Calculated properties

| crystal | space group | functional | incompressibility [GPa] |
|---|---|---|---|
| CsCd2GaSe4 | I-42m | PBEsol | 35 |
| TiMo2Pt2Al3 | P4mm, tetragonal | PBEsol | 185 |
| ordered Cd0.25Hg0.5Zn0.25S | Cm, monoclinic | MACE-MPA-0 (machine-learned potential) | 52 |
| Sc3Zn2Ga | P4/mmm, tetragonal | SevenNet-0 (machine-learned potential) | 74 |